With r²SCAN, we obtain for DyPt3Si2 (Imma) a shear modulus of 41 GPa and a Young's modulus of elasticity of 114 GPa.
Calculations on Cd₄GeSe₆ (No. 9) with r²SCAN+rVV10 yield a shear modulus of 18 GPa and a Young's modulus of elasticity of 46 GPa.
Calculations on WSb₂O₆ (No. 2) with r²SCAN yield a shear modulus of 36 GPa and a Young's modulus of elasticity of 87 GPa.
Calculations on Ca₅Ge₂N₆ (No. 15) with r²SCAN+rVV10 yield a shear modulus of 44 GPa and a Young's modulus of elasticity of 114 GPa.
With r²SCAN+rVV10, we obtain for CaBiO₃ (No. 146) a shear modulus of 48 GPa and a Young's modulus of elasticity of 125 GPa.
Calculations on Pd2B (Pnnm) with r²SCAN yield a shear modulus of 49 GPa and a Young's modulus of elasticity of 136 GPa.
Calculations on Ag₇CoCr₈Zr₈S₃₂ (No. 42) with r²SCAN yield a shear modulus of 27 GPa and a Young's modulus of elasticity of 74 GPa.
With PBEsol, we obtain for Ga₂AsSe (No. 123) a shear modulus of 45 GPa and a Young's modulus of elasticity of 112 GPa.